First-principles data

DFT-r2SCAN gives an O atom (bonded to 3 Ga; 2.85 Å from the defect) at an O vacancy (charge +2; the missing O was bonded to 2 In and 2 Ga; nearest metals In at 2.1 Å, Ga at 2.4 Å, Ga at 2.5 Å, In at 2.5 Å and Ga at 3.6 Å) in non-crystalline In-Ga oxide of metal composition In:Ga = 1:2 (remark: not checked against measurements; a learned potential made the glass; without the cell's charged background, about 0.2 eV higher per unit of positive charge; with the core hole its sign may differ) an initial-state O 1s binding-energy shift (relative to its element's mean in the defect-free film) of 0.07 eV and an initial-state O 1s binding-energy shift (relative to the same atom without the defect) of 0.48 eV.
transition-state theory on PBE0-D3(BJ) gives the gas-phase reaction AlEt3 + NH3 → AlEt2(NH2) + C2H6 (remark: not checked against measurements; the barrier from the reactants' complex may be much higher) a log10 of the rate per molecule in s⁻¹ under 100 Pa of the co-reactant (200 °C) of 2.1, a log10 of the rate per molecule in s⁻¹ under 100 Pa of the co-reactant (300 °C) of 2.2 and a log10 of the rate per molecule in s⁻¹ under 100 Pa of the co-reactant (400 °C) of 2.3.
scalar-relativistic r²SCAN predicts that an isolated pair of neutral Al and Pd atoms (lowest electronic state found, spin-unrestricted) has a net number of unpaired spins (0.2 Å apart) of 1, a net number of unpaired spins (0.25 Å apart) of 1, a net number of unpaired spins (0.3 Å apart) of 1, a net number of unpaired spins (0.35 Å apart) of 3, a net number of unpaired spins (0.4 Å apart) of 3 and a net number of unpaired spins (0.45 Å apart) of 3.
DFT-r2SCAN predicts that an O atom (bonded to 2 In, 1 Ga and 1 Zn; 3.11 Å from the defect) at an O vacancy holding one H (charge -1; as H on metal; the missing O was bonded to 1 In and 3 Ga; nearest metals Ga at 2.0 Å, Ga at 2.2 Å, Ga at 2.5 Å, In at 2.5 Å and In at 2.9 Å) in InGaZnO4 in the amorphous state (remark: such values missed their lab check; a learned potential made the glass; metals trap two of the electrons, and in HSE06 such forms are almost never as stable as charge +1) has a quadrupole coupling C_Q of ¹⁷O of 3.20 MHz and a field-gradient asymmetry η of 0.61.
r²SCAN+rVV10 predicts that the etch step *Ti + *NH2 + HF(g) → *Ti-F + NH3(g) (HF turning NH2 into NH3; once the site has reacted with 2 HF) on (100)-oriented TiN with a clean surface (1.16 nm² cell) (remark: its electronic state is in doubt; the saddle covers only a later part of the step) has a Bader charge of the reacting N atom at the transition state of -1.15 e, a Bader charge of the reacting F atom at the transition state of -0.82 e and a Bader charge of the reacting H atom at the transition state of 0.39 e.
B3LYP-D4/C-PCM with no outer waters gives the monocation [Ru(H2P2O7)(H2O)5]⁺ in water solution (octahedral, doublet, ligand bound by 1 phosphoryl O, protonated at phosphoryl O ×2; ligand, in any protonation state: pyrophosphate) a O-H bond length of the most positive H of 0.974 Å, a zero-point energy of 478.9 kJ/mol and a coordination number of Ru of 6.
harmonic transition-state theory on r²SCAN+rVV10//rev-vdW-DF2 gives the elementary step TiI4* → TiI3* + I* on the Si-terminated (210) surface of TiSi (cell with b < c < a) (remark: the same calculation in rev-vdW-DF2 missed its lab check on barriers) a log10 of the forward rate constant in s⁻¹ (200 °C) of 12.2, a log10 of the forward rate constant in s⁻¹ (300 °C) of 12.2, a log10 of the forward rate constant in s⁻¹ (400 °C) of 12.3, a log10 of the backward rate constant in s⁻¹ (300 °C, per site at unit coverages) of 9.7 and a log10 of the reaction probability per collision from the gas (300 °C) of 0.0.
r²SCAN+rVV10 on rescaled rev-vdW-DF2 geometries predicts that Ni/Si-terminated NiSi(111) with one Si atom 4.9 Å below the surface replaced by In (axes b < a < c) (remark: the same calculation in rev-vdW-DF2 missed its lab check on pure metals) has a substitution energy (In taken from gaseous InH3 minus 3/2 H2, Si returned to solid Si) of -0.76 eV.
r²SCAN-D4//ωB97X-D3(BJ) predicts that the gas-phase dissociative electron attachment e⁻ + ZnEt(iPr) → ZnEt⁻ + iPr (remark: not checked against measurements) has a thermochemical threshold energy at 0 K of 1.65 eV.
r²SCAN on r²SCAN+rVV10 geometries gives Sr replacing Ba at the 180° (100) DW in tetragonal-phase BaTiO3 (with a and b clamped to SrTiO3, charge 0, defect at (0, 0, 0) of the non-polar parent's cell, one defect per 65 Å² of wall, wall moving held flat) (remark: not checked against measurements) a barrier for the wall to step through the defect (easier direction) of 0.295 eV, a barrier for the wall to step through the defect (harder direction) of 0.330 eV, a highest overall climb for the wall to pass the defect (easier direction) of 0.330 eV, a highest overall climb for the wall to pass the defect (harder direction) of 0.330 eV and a barrier for the same area of wall without the defect of 0.312 eV.
DFT-HSE06 gives O interstitial in 1:4:1 (In:Ga:Zn) amorphous In-Ga-Zn oxide (at a site where it rests at charge 0 as a peroxide ion, with O bonded to Ga at 1.95 Å, Ga at 2.09 Å, and O bonded to Ga at 1.92 Å, Ga at 1.96 Å, Fermi level at the conduction band minimum, against ½O2) (remark: a learned potential made the glass; not checked against measurements, and a related check on crystals missed; a single hole may be bound too weakly; one site in one model) a formation energy (charge -1) of 0.03 eV.
LAK on r²SCAN geometries predicts that an O atom (bonded to 1 Ga and 3 Zn; 3.39 Å from the defect) at interstitial H (charge -1; as H on metal; nearest metals Zn at 1.6 Å, Ga at 2.6 Å, Zn at 2.6 Å, Zn at 3.0 Å and Ga at 3.1 Å) in non-crystalline Ga-Zn oxide of metal composition Ga:Zn = 1:1 (remark: such values missed their lab check; a learned potential made the glass; usually not the lowest form at this charge; the sign means little, as η is near 1) has a quadrupole coupling C_Q of ¹⁷O of 2.20 MHz.
ωB97M-V//ωB97X-D3(BJ) gives the gas-phase dissociation Mo(NtBu)(NMe2)2⁻ → Mo(NMe2)2⁻ + NtBu (remark: not checked against measurements; the double hybrid and the other functionals disagree) a dissociation energy at 0 K of 4.66 eV.
DFT-r2SCAN predicts that Ga2O3 in #12 (β-gallia-type structure, axes b < c < a, β = 104°, in uniaxial strain normal to (100), lateral lattice held) (remark: past the first instability in r2SCAN) has a lowest phonon frequency (over a small supercell's wavevectors without the translations, negative if imaginary, at 9% tensile strain) of 2.14 THz.
transition-state theory on optB88-vdW//r²SCAN+rVV10 gives RuO4 adsorbed on a full inhibitor layer of butanoic acid (bound by nPrCOOH → C4H7O2* + ½ H2; 6.1 per nm²) on clean Cu(111) surface (1.48 nm² cell) (remark: not checked against measurements; it binds more strongly between the inhibitors; the adsorbed precursor is ionized, so this holds only at about one per cell; with estimated vibrations) a Arrhenius activation energy of molecular desorption (250 °C) of 0.59 eV, a log10 of the rate constant of molecular desorption in s⁻¹ (150 °C) of 8.3, a log10 of the rate constant of molecular desorption in s⁻¹ (250 °C) of 9.7 and a log10 of the rate constant of molecular desorption in s⁻¹ (350 °C) of 10.6.
r²SCAN+rVV10 gives the reaction [C4H9O3P]H* + Ru(EtCp)2 → [C4H9O3P]Ru(EtCp)* + EtCpH (Ru(EtCp)2 = bis(ethylcyclopentadienyl)ruthenium) at a full inhibitor layer of butylphosphonic acid (bound by BuPO3H2 + OH* → PC4H10O3* + H2O; 5.4 per nm²), less one molecule per cell, on a-Al2O3 with a surface OH coverage of 7.2 per nm² (1.11 nm² cell) (remark: not checked against measurements; one patch of a glass that a learned potential made; the reference layer relaxed to a lower form; the slab has a lower form) a transition-state energy (relative to the separated reactants) of 1.53 eV, an activation barrier (from the adsorbed state) of 2.38 eV, a reaction energy (from the separated reactants to the adsorbed products) of 0.75 eV and a reaction energy (from the separated reactants to the separated products) of 1.41 eV.
BEEF-vdW on rev-vdW-DF2 geometries predicts that an ordered monolayer of the thiol C8H18S (R-SH → RS* + ½ H2, R = octyl) on bare Mo(110) (3.58 molecules per nm², 1 per cell) (remark: not checked against measurements) has a reaction energy per molecule (from the uncoated surface and the gas, negative if favourable) of -2.74 eV and a work function of the uncoated surface of 4.79 eV.
DFT-r2SCAN predicts that a Cr-on-Al substitution in NiAl in #221 (remark: not checked against measurements) has a formation energy relative to that of Cr's most stable site (extreme Ni-rich limit, where a native defect costs no energy) of 0.00 eV, a formation energy relative to that of Cr's most stable site (extreme Al-rich limit, where a native defect costs no energy) of 0.82 eV and a formation energy relative to that of Cr's most stable site (chemical potentials midway between their two extremes) of 0.00 eV.
DFT (LDA) predicts that wurtzite AlN with 33.3% In on the cation sublattice ((0001) film at 0% biaxial strain, one quasi-random Al32In16N48 cell) (remark: the same calculation in r2SCAN+rVV10 missed its lab check) has an optical permittivity perpendicular to c of 5.33 and an optical permittivity along c of 5.58.
RPBE on r²SCAN+rVV10 geometries gives one molybdenum atom on an unsupported hexagonal BN monolayer with a 21.8° tilt boundary of five- and seven-membered rings, with N-N bonds (remark: not checked against measurements; a trap on the path costs more to leave; from below, a trap on the path costs more to leave; the highest hop lies on one face, not in the crossing) a barrier to pass through the sheet from where it lands (from above) of 0.76 eV and a barrier to pass through the sheet from where it lands (from below) of 0.76 eV.
r²SCAN + Boltzmann transport with a constant mean free path predicts that rock-salt SnAs (r2SCAN structure) (remark: this method missed its lab check) has an ordinary weak-field Hall coefficient at 295 K (negative if electron-like) of -2.58 ×10⁻¹⁰ m³/C.
DFT-r2SCAN gives Pd13Ga5 in #12 (r2SCAN structure, axes b < c < a) a product ρλ of resistivity and mean free path (constant mean free path, from the conductivity's mean over directions) of 21.8 ×10⁻¹⁶ Ω m².
HSE06 on r²SCAN geometries predicts that an O atom (bonded to 3 In and 1 Zn; 3.58 Å from the defect) at interstitial H (charge -1; as a hydroxyl; nearest metals Zn at 2.5 Å, In at 2.6 Å, In at 2.8 Å, In at 2.9 Å and In at 2.9 Å) in non-crystalline In-Zn oxide of metal composition In:Zn = 5:1 (remark: such values missed their lab check; a learned potential made the glass; it may ionize in a larger cell; metals trap two of the electrons, and in HSE06 such forms are almost never as stable as charge +1; includes a lasting rearrangement of the glass) has a quadrupole coupling C_Q of ¹⁷O of -2.17 MHz.
DFT-HSE06 gives V_Ge near the fully strained Si0.75Ge0.25/Si(001) heterointerface (0.7 Å into the Si0.75Ge0.25 from interface 1, at a site bonded to 4 Si, Fermi level at the VBM of Si0.75Ge0.25, against Ge) (remark: one site in one model; a nearby site is lower; a lower state of another sort isn't counted; not checked against measurements) a formation energy (charge +2) of 4.26 eV, a formation energy (charge +1) of 4.08 eV and a formation energy (charge 0) of 3.91 eV.
DFT-r2SCAN predicts that an O atom (bonded to 2 Ga and 1 Zn; 2.41 Å from the defect) at an O vacancy holding two H (charge +2; as one H on metal and a hydroxyl; the missing O was bonded to 1 In, 2 Ga and 1 Zn; nearest metals Ga at 1.7 Å, Ga at 2.2 Å, In at 2.4 Å, Zn at 2.5 Å and Zn at 3.6 Å) in amorphous In-Ga-Zn oxide (In:Ga:Zn = 1:2:1) (remark: such values missed their lab check; a learned potential made the glass) has a quadrupole coupling C_Q of ¹⁷O of 5.74 MHz and a field-gradient asymmetry η of 0.42.
DFT-HSE06 predicts that polar orthorhombic (Pca21) Hf0.5Zr0.5O2 with Mg on 3.12% of the cation sites and W on 3.12% of the cation sites (stress-free, one quasi-random Hf15Zr15MgWO64 cell, single domain, axis 1 the long one and 3 along the polarization as counted from fluorite) (remark: not checked against measurements) has an elastic constant C44 of 90 GPa, an elastic constant C55 of 78 GPa and an elastic constant C66 of 119 GPa.
RPBE//rev-vdW-DF2 predicts that NH2 on Si-terminated t-WSi2(112) (1.24 nm² cell) (remark: not checked against measurements) has a mean formation energy per adsorbate (0.8 per nm², against NH3(g) and H2(g)) of -0.76 eV.
r²SCAN-D4/SMD//B3LYP-D4 predicts that the aqueous cleavage of the Si-O bond of Si(OH)2-O in the ring Si(OH)2O(Si(OH)2O)3 (a cluster model of SiO2) by HF2⁻ (3 further explicit waters, etchant at 1 mol/L, associative path) (remark: this method missed its lab check) has a Gibbs energy of the product complex relative to the separated reactants (25 °C) of -36.1 kJ/mol.
r²SCAN + a Boltzmann size-effect model predicts that V3B2 in #127 ((110) top surface, current in that plane and perpendicular to [001], single crystal with fully diffuse surfaces) (remark: not checked against measurements; its bulk resistivity comes from a calculation that missed its lab check) has a square-wire resistivity at 295 K (5 nm wide) of 52.3 μΩ cm, a square-wire resistivity at 295 K (10 nm wide) of 31.9 μΩ cm and a square-wire resistivity at 295 K (20 nm wide) of 21.5 μΩ cm.
r²SCAN+rVV10 predicts that Al_5 cluster on α-cristobalite SiO2(101) functionalized with F at 4.9 per nm² (lowest form found, unreacted with the surface) (remark: this method missed its lab check; rests on an intact structure that is metastable against reacting with the surface; the flat form isn't level) has a binding energy per atom against isolated adatoms (positive if bound) of 1.69 eV, an energy to detach one atom as an isolated adatom of 2.55 eV, an energy per atom relative to the bulk metal of 1.81 eV, a binding energy per atom against free atoms (positive if bound) of 1.93 eV and an energy to split into adsorbed clusters of 3 and 2 atoms of 3.19 eV.
harmonic transition-state theory on optB88-vdW//rev-vdW-DF2 predicts that the elementary step Mo(PF3)5* → Mo(PF3)4* + PF3* over the Si termination of hexagonal MoSi2(10-11) (remark: the same calculation in rev-vdW-DF2 missed its lab check on barriers) has a log10 of the forward rate constant in s⁻¹ (200 °C) of 6.0, a log10 of the forward rate constant in s⁻¹ (300 °C) of 7.3, a log10 of the forward rate constant in s⁻¹ (400 °C) of 8.3 and a log10 of the backward rate constant in s⁻¹ (300 °C, per site at unit coverages) of 3.9.
r²SCAN+rVV10 on r²SCAN geometries gives an interstitial Ga in organosilicate glass (SiCOH) with CH2 making up a quarter of the inter-silicon bridges (charge 0, mean over cells' lowest sites) (remark: not checked against measurements; the glass is a bond-switching model) a solution energy (against bulk Ga) of 2.41 eV and a solution energy (against a free Ga atom) of -0.62 eV.